## N-precovered Mo(110) (10.7 N per nm²) with adsorbed MoI2, slab cell with a surface area of 1.12 nm²
rev-vdW-DF2 results
remark: this method missed its lab check on clean surfaces; the surface itself rearranges; the layer has a lower arrangement that the search missed
E_form (ref. Mo(s), HI(g), H2(g)): -3.30 eV

## SiHOCH(CH2N(CH3)2)(CH3) adsorbed on Ni/Si-terminated NiSi(010) (axes b < a < c)
RPBE//rev-vdW-DF2 results
remark: the same calculation in rev-vdW-DF2 missed its lab check
formation energy w.r.t. CH4(g), NH3(g), H2O(g), SiH4(g) and H2(g): 4.92 eV

## CHCHCHCC adsorbed on the Ru (10-11) facet
r2SCAN+rVV10//rev-vdW-DF2 results
remark: the same calculation in rev-vdW-DF2 missed its lab check
reaction energy of formation from gaseous CH4 and gaseous H2: 4.54 eV

## CH3N(C)CHCN(CH2)CH3 adsorbed on the Co (0001) facet
RPBE//rev-vdW-DF2 results
remark: the same calculation in rev-vdW-DF2 missed its lab check
formation energy w.r.t. CH4(g) + NH3(g) + H2(g): 9.84 eV

## substitutional F at the O site in a-InGaZnO with In:Ga:Zn = 1:3:6, O site with bonds to Ga (1.82, 1.90 Å) and Zn (2.02 Å) before defect formation, ε_F at the CBM, μ = ½E(F2) and ½E(O2)
r2SCAN meta-GGA results
remark: a learned potential made the glass; not checked against measurements; one site in one model; in a larger cell the conduction band may take its electrons; a lower form of another sort isn't counted
energy of formation for charge state -1: 0.47 eV

## F_O defect in amorphous InGaZnO4, E_F at the CB minimum, chemical potentials set to half the F2 and O2 energies, oxygen site previously 1.81 Å from Ga, 2.00 Å from Zn and 2.10 Å from In
r2SCAN meta-GGA results
remark: a learned potential made the glass; not checked against measurements; one site in one model; in a larger cell the conduction band may take its electrons; includes a lasting rearrangement of the glass
energy of formation for charge state -1: 1.09 eV

## an interstitial O2 molecule in amorphous In-Zn oxide (In:Zn = 1:5), at a site beside a void where it rests at charge 0 as a triplet O2 molecule, with O bonded to Zn at 2.27 Å, and O bonded to Zn at 2.34 Å, Zn at 2.50 Å, Fermi level at the conduction band minimum, against O2 gas
DD-PBE0 results
remark: a learned potential made the glass; not checked against measurements, and a related check on crystals missed; without dispersion; one site in one model
energy of formation for charge state 0: 1.62 eV
energy of formation for charge state -1: 0.02 eV
energy of formation for charge state -2: -0.54 eV

## interstitial H near the interface of Al2O3 on GaN(0001), 2.5 Å into the GaN from interface 1, the Ga face, (0001), of GaN against Al2O3, bonded to 1 N at charge +1, bonded to 2 Ga at charge -1, Fermi level at the VBM of GaN, against H2 molecules
HISS results
remark: one site in one model; not checked against measurements
formation energy for a defect charge of 0: 3.06 eV
formation energy for a defect charge of -1: 5.26 eV

## interstitial oxygen near the interface between amorphous HfO2 and the underlying amorphous In3GaZn2O8, 5.8 Å into the amorphous In3GaZn2O8 from interface 2, bonded to 1 O at charge +2, bonded to 1 Ga + 2 In + 1 Zn at charge -2, Fermi level at the VBM of amorphous In3GaZn2O8, against O2 molecules
HISS results
remark: one site in one model; the defect moves or rebonds away from this site; not converged with the cell's size; not checked against measurements
formation energy for a defect charge of +1: 0.02 eV
formation energy for a defect charge of -2: 5.31 eV

## Cl-precovered Rh(111) (6.0 Cl per nm²) with adsorbed CH2CH2OH, slab cell with a surface area of 1.01 nm²
rev-vdW-DF2 results
remark: this method missed its lab check on clean surfaces
formation energy w.r.t. CH4(g) + H2O(g) + H2(g): 1.50 eV
shift in adsorption energy vs. the clean surface (positive if weaker): 0.11 eV

## Ta(CO) on the Al-terminated (110) surface of Al3Ta
optB88-vdW//rev-vdW-DF2 results
remark: the same calculation in rev-vdW-DF2 missed its lab check
formation energy w.r.t. Ta(s) + CH4(g) + H2O(g) + H2(g): 2.59 eV

## interstitial H near the interface of SiO2 on Si(110), 3.4 Å into the Si from interface 2, bonded to 2 Si at charge +1, bonded to 1 Si at charge -1, Fermi level at the VBM of Si, against H2 molecules
HSE06 hybrid DFT results
remark: one site in one model; not checked against measurements
formation energy for a defect charge of 0: 1.59 eV

## O2 molecule at an interstitial site in amorphous InGaZnO with an In:Ga:Zn ratio of 1:2:1, at a site beside a void where it rests at charge 0 as a triplet O2 molecule, with O bonded to In at 2.59 Å, and O bonded to In at 2.45 Å, Fermi level at the conduction band minimum, against O2 gas
HISS results
remark: a learned potential made the glass; not checked against measurements, and a related check on crystals missed; without dispersion; one site in one model; includes a lasting rearrangement of the glass
energy of formation for charge state -1: -1.22 eV

## interstitial O2 molecule in a-InZnO with In:Zn = 2:1, void-adjacent sites (mean), Fermi energy at the CB minimum, w.r.t. O2 gas
HSE06 (relaxed in HSE06) results
remark: a learned potential made the glass; not checked against measurements, and a related check on crystals missed; without dispersion
energy of formation for charge state 0: 1.34 eV
energy of formation for charge state -1: 0.69 eV
energy of formation for charge state -2: 0.40 eV

## one added water molecule (whole or as two hydroxyls) in amorphous Ga-Zn oxide (Ga:Zn = 1:1), at a site beside a void where it rests at charge 0 as two hydroxyls, with O bonded to Ga at 2.01 Å, Zn at 2.10 Å, Ga at 2.14 Å, and O bonded to Ga at 2.01 Å, Zn at 2.04 Å, Fermi level at the conduction band minimum, against water vapour
HSE06 (relaxed in HSE06) results
remark: a learned potential made the glass; not checked against measurements, and a related check on crystals missed; without dispersion; one site in one model
energy of formation for charge state 0: -0.25 eV

## CN adsorbed on Si-terminated IrSi(011) (axes b < a < c)
optB88-vdW//rev-vdW-DF2 results
remark: the same calculation in rev-vdW-DF2 missed its lab check
formation energy w.r.t. CH4(g) + NH3(g) + H2(g): 2.27 eV

## MeCp adsorbed on Ir(111)
r2SCAN+rVV10//rev-vdW-DF2 results
remark: the same calculation in rev-vdW-DF2 missed its lab check
reaction energy of formation from gaseous CH4 and gaseous H2: 4.54 eV

## CH3CH2CH2(ads) on the mixed Mo–Si termination of tetragonal MoSi2(110)
optB88-vdW//rev-vdW-DF2 results
remark: the same calculation in rev-vdW-DF2 missed its lab check
reaction energy of formation from gaseous CH4 and gaseous H2: 1.34 eV

## CHCHC(ads) on Al3Sc(111) with Al/Sc termination
r2SCAN+rVV10//rev-vdW-DF2 results
remark: the same calculation in rev-vdW-DF2 missed its lab check
reaction energy of formation from gaseous CH4 and gaseous H2: 4.05 eV

## SiCl adsorbate on a Si/Ti-terminated (131) slab of C54-type TiSi2 (bulk axes a < b < c)
RPBE//rev-vdW-DF2 results
remark: the same calculation in rev-vdW-DF2 missed its lab check; some starts fell apart, so it may be short-lived
formation energy w.r.t. SiH4(g) + HCl(g) + H2(g): -1.36 eV

## TaNF2 adsorbed on N-terminated ε-TaN(10-11)
r2SCAN+rVV10//rev-vdW-DF2 results
remark: the same calculation in rev-vdW-DF2 missed its lab check
formation energy w.r.t. Ta(s) + HF(g) + NH3(g) + H2(g): -5.65 eV

## SiCH3 adsorbed on Cu(111)
rev-vdW-DF2 results
remark: this method missed its lab check
formation energy w.r.t. CH4(g) + SiH4(g) + H2(g): 0.04 eV

## near-interface H interstitial in Si3N4/Si(001), 0.5 Å into the Si from interface 1, bonded to 1 N at charge +1, bonded to 2 Si at charge -1, Fermi level at the VBM of Si, against H2 molecules
r2SCAN meta-GGA results
remark: one site in one model; not checked against measurements
formation energy for a defect charge of +1: -0.26 eV
formation energy for a defect charge of -1: 1.55 eV

## IrI adsorbed on Al/Ir-terminated IrAl(110)
optB88-vdW//rev-vdW-DF2 results
remark: the same calculation in rev-vdW-DF2 missed its lab check
E_form (ref. Ir(s), HI(g), H2(g)): -0.44 eV